DFT results

rhombohedral BiKTe2(10-10) surface in R-3m, No. 166, thickness t = 7.8 Å / HISS / calculated band gap Eg 0.21 eV
monoclinic Bi4Pt2Rh in C2/m, No. 12 / r2SCAN / lattice constant a 13.28 Å / cell parameter along the b axis 4.184 Å / c lattice constant 7.108 Å
orthorhombic AgBi3Br2O4(110) surface in Amm2, No. 38, thickness t = 3.9 Å / HSE12 / calculated minimum vertical band gap 3.720 eV
tetragonal AlCu2Ni(100) surface in I4/mmm, No. 139, thickness t = 7.0 Å / HSE06 (remark: doubtful: it includes the strain energy of another functional's geometry) / γ_surf 1.75 J m⁻²
Ca3Al2Ge4 in C2/m, (110) surface, 15.4 Å film / HSE06 / work function 3.35 eV
hexagonal AlGaN3Sc in P63mc, No. 186 / DSH / calculated largest energy gap near the Fermi level 4.612 eV / calculated highest occupied to lowest unoccupied eigenvalue gap 4.612 eV
AgHg2AlTe4 in I-42m, Ga substituting for Hg, 1 in 8 / HSE06 (remark: doubtful) / total spin moment per cell 1 μB
monoclinic NbSe6Zr2 in C2/m, No. 12, freestanding sheet, layer count 1 / BEEF-vdW / density of states within about 0.2 eV of the Fermi energy 0.392 states/eV per atom
Sr3Bi2S4Te2 in R-3m, K substituting for Sr (site 2 of 2), 1 in 9 / r2SCAN+D4 (remark: doubtful: the moment doesn't fit the electron count, so bands are partly filled on this k-mesh) / calculated largest energy gap near the Fermi level 1.290 eV / calculated highest occupied to lowest unoccupied eigenvalue gap 0.000 eV
monoclinic Ta5TiW6 in C2/m, No. 12, neutral tantalum vacancy (site 2 of 3), 24-site supercell / r2SCAN / average outward movement of the atoms coordinating the defect site -0.076 Å / maximum host-atom displacement 0.081 Å
trigonal Al2Ga3Y(10-10) surface in P-3m1, No. 164, thickness t = 7.8 Å / HSE12 (remark: doubtful: it includes the strain energy of another functional's geometry) / γ_surf 0.98 J m⁻²
tetragonal Cl4Cs2Mg(100) surface in I4/mmm, No. 139, thickness t = 10.1 Å / PBEsol / γ_surf 0.19 J m⁻²
LiNbO3-type zinc metagermanate, substitutional selenium on the oxygen site, substituted fraction x = 1/24 / HSE06 / lattice constant a 5.089 Å / c lattice constant 13.35 Å / mean dopant–neighbour distance over the 3 closest atoms 2.273 Å / ΔV_atom/V_atom 5.229 %
Al6Ge5 in R-3c, Bi substituting for Al, 1 in 24 / rev-vdW-DF2 / calculated highest occupied to lowest unoccupied eigenvalue gap 0.000 eV
Hf2GaC in R3m, neutral Hf-on-Ga antisite, 28-atom cell / r2SCAN / density of states within about 0.4 eV of the Fermi energy 0.435 states/eV per atom
tetragonal Ga2LaZr2(100) surface in I4/mmm, No. 139, thickness t = 6.4 Å / AM05 / calculated band gap Eg 0.00 eV
monoclinic Ba2F4O3W in Cc, No. 9 / HSE06 / calculated largest energy gap near the Fermi level 5.388 eV / calculated highest occupied to lowest unoccupied eigenvalue gap 5.388 eV
monoclinic Ba3Mn3SSe8Zn3 in Cm, No. 8, widely separated impurity pair / PBE0 (remark: not the ground state; doubtful: it includes the strain energy of another functional's geometry) / pair association energy (negative favors association) -0.098 eV
orthorhombic Br3K2Tl(001) surface in Immm, No. 71, thickness t = 7.0 Å / PBEsol / valence band maximum below the vacuum level 4.70 eV
rhombohedral AgAsNi2O6 in R3, No. 146, substitutional lead on the silver site, substituted fraction x = 1/4 / AM05 (remark: doubtful: the moment doesn't fit the electron count, so bands are partly filled on this k-mesh) / total spin moment per cell 8.72 μB / max. atomic spin moment ms 1.472 μB
Co2Pt in Pnma, (100) surface, 7.7 Å film / r2SCAN / γ_surf 2.25 J m⁻²
monoclinic ordered Si0.5Ge0.1Sn0.4 in C2, No. 5, substitutional gallium on the silicon site (site 5 of 5), substituted fraction x = 1/15 / PBEsol / substitution energy -0.04 eV
tetragonal Al4EuRhSi2 in P4/mmm, No. 123, substitutional palladium on the rhodium site, substituted fraction x = 1/4 / HSE06 / density of states within about 0.4 eV of the Fermi energy 0.198 states/eV per atom / spin polarization around the Fermi energy 4.88 % / total spin moment per cell 27.81 μB / max. atomic spin moment ms 6.922 μB
rhombohedral C9Mo8Sr in R3m, No. 160, widely separated impurity pair / LAK / density of states within about 0.4 eV of the Fermi energy 0.438 states/eV per atom